First-principles data

- HfB2 (hafnium boride) [P6/mmm, no. 191], AlB2-type structure, in tension along [2-1-10], other stresses relaxed: r²SCAN (remark: past the first instability in r2SCAN) lowest vibrational frequency of a small supercell strained 12.5% in tension (rigid translations removed, imaginary shown as negative) 3.01 THz, lowest vibrational frequency of a small supercell strained 20% in tension (rigid translations removed, imaginary shown as negative) -10.12 THz
- Ir [Fm-3m], randomly placed S atoms on Ir sites, 5.8 per 100 lattice sites: r2SCAN on PBEsol geometries (remark: not fully relaxed) DOS at EF 0.85 states/(eV atom)
- anatase polymorph of TiO2 with 1 Be and 2 Sb incorporated substitutionally at Ti sites for every 16 formula units, lowest arrangement found, stress-free, space group P1, the ideal anatase cell's axes a ≤ b: PBEsol (remark: the same calculation in r2SCAN+rVV10 missed its lab check; the cell is polar, so this may be a frozen ferroelectric's response) wavenumber of the soft transverse optical phonon polarised along a 90 cm-1, soft-mode wavenumber along b 253 cm-1, soft phonon frequency for polarization along c 314 cm-1, relative weight of the soft mode in the phonon part of the permittivity (E ∥ a) 0.13, ratio of the soft-mode dielectric strength to the ionic permittivity along b 0.25, c-axis soft-mode contribution normalized to the c-axis ionic dielectric constant 0.13
- non-crystalline In–Ga–Zn oxide with [In]:[Ga]:[Zn] = 10:1:1, 105 O atoms, defect-free, quenched sample 5: r²SCAN (remark: not checked against measurements; a learned potential made the glass) average initial-state O 1s binding energy shift of the 35 atoms coordinated by 4 In, relative to the average over all O atoms 0.09 eV
- antipolar orthorhombic (Pbca) HfO2 with Mg on 6.25% of the cation sites and Nb on 12.5% of the cation sites, stress-free, one quasi-random Hf26Nb4Mg2O64 cell: r²SCAN (remark: not checked against measurements) energy above the polar orthorhombic phase (Pca2_1) -8.4 meV per formula unit
- SiMe3Cl adsorbed on Si(100)-(2×1), with one Br on each dimer atom, coverage 0.85 per nm², intact: ωB97M-V//r2SCAN+rVV10 (remark: not checked against measurements) adsorption energy, negative when adsorption is favourable -0.39 eV
- hydroxylated (001) face of monoclinic-phase HfO2 bearing 7.6 bridging OH groups per square nanometer, surface O atom (bonded to 2 Hf, and to Ti of the adsorbate; 0.8 Å below the adsorbate-free surface's top heavy atom; one of 2 alike) beside the adsorbed product of the step O-H* + Ti(OiPr)4 → O-Ti(OiPr)3* + iPrOH, coverage 0.95 per nm²: r2SCAN+rVV10 (remark: the product may have lower forms) distance from O to its nearest bonded Hf neighbour 2.05 Å, largest bond length d(O–Hf) 2.14 Å, O–Ti(ads) bond length 1.99 Å
- reaction Mo(N(CH3)2)4(NH3)* → Mo(N(CH3)2)3(NH3)* + N(CH3)2* on Mo/N-terminated β-Mo2N(001): harmonic transition-state theory on rev-vdW-DF2 (remark: this method missed its lab check on barriers; only an estimate, as no saddle converged) log10(kf/s⁻¹) at 200 °C 12.0, log10(kf/s⁻¹) at 300 °C 12.2, log10(kf/s⁻¹) at 400 °C 12.3, log₁₀(k_−1/s⁻¹), reverse step, per site with θ = 1 for each reacting adsorbate, T = 300 °C -0.9
- zircon (ZrSiO4), lanthanum–hydrogen defect pair (La_Zr–H_i), charge -1, spin 1/2, about C1 symmetry, nucleus: Zr with 8 O at 2.15 to 2.36 Å, with the most spin: HSE06 (remark: not checked against measurements; this charge is never the stable one) CQ(⁹¹Zr) -47.5 MHz, ηQ 0.40
- amorphous SiO2 surface model (OH coverage = 4.1 nm⁻²), band of the Si-O stretch of OH bonded to Si (mixed with the bend of OH bonded to Si; motion of the slab's own bonds; the higher in wavenumber of 2 such; 2 modes per cell) at the reacting site before the step O-H* + (O)2MoCl3* → (O)3MoCl2* + HCl (earlier: MoCl5 binds at O-H and loses Cl as HCl, then the grafted group loses Cl as HCl to another O-H), 1.5 nm² cell: PBEsol (remark: one small patch, and a learned potential made the glass) average interatomic distance in the bonds that stretch 1.637 Å
- O vacancy with added H near the interface of SiO2 on the polar faces of 4H-SiC, 3.1 Å into the amorphous SiO2 from interface 1, the Si face, (0001), of 4H-SiC against SiO2: HSE06 (remark: one site in one model; not checked against measurements) E_bind of H (isolated-atom reference, positive = stable against loss of the atom), same charge +1 with and without the atom 4.18 eV, E_bind of H (isolated-atom reference, positive = stable against loss of the atom), same charge 0 with and without the atom 1.72 eV, energy released on capture of an isolated hydrogen atom from vacuum (EF − EV = 0 in 4H-SiC) 3.03 eV, H binding energy Eb (free-atom reference, positive if bound, EF at 4H-SiC midgap) 2.72 eV
- rutile SnO2, rhodium atom occupying a tin lattice site (Rh_Sn), in its lowest form at each charge: r²SCAN (remark: the supercell may bias an open shell's anisotropy; not checked against measurements) rate of change of formation energy with (001) in-plane biaxial tensile strain at charge 0 85 meV/%, slope of defect formation energy vs. axial tensile strain, uniaxial stress in the [100] direction, q = 0 17 meV/%
- the reaction HF* → F* + H* on Al-terminated RuAl(100) precovered with 14.9 F per nm², 1.07 nm² cell: harmonic transition-state theory on optB88-vdW//rev-vdW-DF2 (remark: the same calculation in rev-vdW-DF2 missed its lab check on clean surfaces' barriers; the surface itself rearranges; the layer rearranges into a higher form than its reference, and a lower one may exist) log10(kf/s⁻¹) at 200 °C 4.5, log10(kf/s⁻¹) at 300 °C 5.7, log10(kf/s⁻¹) at 400 °C 6.5, log₁₀(k_−1/s⁻¹), reverse step, per site with θ = 1 for each reacting adsorbate, T = 300 °C -2.6, log10 of the reactive sticking coefficient at 300 °C, neglecting site blocking by the layer -6.0
- HfO2 in the tetragonal P42/nmc phase with 12.5% cerium substitution on the cation sublattice, clamped to the polar phase's (001) plane at -2% biaxial strain, in its own lowest orientation, one quasi-random Hf28Ce4O64 cell: PBEsol (remark: the same calculation in r2SCAN+rVV10 missed its lab check; the tetragonal cell is distorted, and is tetragonal only on average) ΔE vs. polar Pca21 film 32.4 meV per formula unit
- hydroxylated (001) face of monoclinic-phase ZrO2 bearing 7.5 bridging OH groups per square nanometer, O atom (in C7H12HfNO; bonded to H and Hf, and to Zr of the surface) of the adsorbed product of the step O-Hf(C5H5)(NMe2)2* + H2O → O-Hf(C5H5)(NMe2)(OH)* + HNMe2 (earlier: HfCp(NMe2)3 binds at O-H and loses NMe2 as HNMe2), coverage 0.93 per nm²: PBEsol ΔSCF on r2SCAN+rVV10 geometries (remark: not checked against measurements; the product may have lower forms) XPS chemical shift of O 1s vs. O bonded to 2 H in H2O(g) -3.08 eV
- non-crystalline In–Ga–Zn oxide with [In]:[Ga]:[Zn] = 1:2:1, Ga atom (bonded to 4 O; 3.52 Å from the defect) at an O vacancy (charge 0; the missing O was bonded to 1 In and 3 Ga; nearest metals Ga at 1.4 Å, In at 2.0 Å, Ga at 2.3 Å, Ga at 2.6 Å and Ga at 3.5 Å): LAK on r2SCAN geometries (remark: such values missed their lab check; a learned potential made the glass) ⁷¹Ga quadrupole coupling constant (C_Q) 10.3 MHz